Crystal, Case, Method, Remark, "E_seg at the most stable segregation site, relative to a substitutional site in bulk IrAl (negative if bound) [eV]"
Σ5 (310)[001] symmetric tilt coincidence-site-lattice boundary in CsCl-type IrAl with S occupying the Al site, A = 0.85 nm² per solute, DFT (PBEsol), not checked against measurements; the solute relaxes over 1 Å off that site, -1.96